Simulation summary

compound, space group, case, method, remark, result
TaPdCu4, F-43m, -, r2SCAN+SOC, doubtful: it includes the strain energy of another functional's geometry, formation enthalpy -0.1 eV atom⁻¹
InAlSTe, Pm, "+1% biaxial strain in the (001) plane, other dimensions held", PBEsol, -, "strain energy 0.882 meV atom⁻¹; average in-plane normal stress (+ tensile, − compressive) 0.547 GPa"
Ba2Sr2InGa3Al4, I4mm, strained +3% in shear between [110] and [001], MACE-MPA-0 (machine-learned potential), -, lowest zone-center optical phonon frequency (negative if imaginary) 57.15 cm⁻¹
Cs2RuClBr5, I4mm, -, PBEsol, -, formation enthalpy -1.2 eV atom⁻¹
Ga6N2PAs3, P3m1, -, MACE-MPA-0 (machine-learned potential), -, lowest zone-center optical phonon frequency (negative if imaginary) 39.07 cm⁻¹
MgZnSn2As4, I-4, -, r2SCAN+D3(BJ)-ATM, -, mean atomic volume 26 Å³/atom
Zr3SnO, Pm-3m, -, BLYP, -, computed E_g 0.0 eV
ZnAgRhH6, F-43m, -, PBEsol+DMFT, -, largest long-lived d-shell local moment in the paramagnetic state 0.048 μB; largest instantaneous d-shell moment m_inst 1.093 μB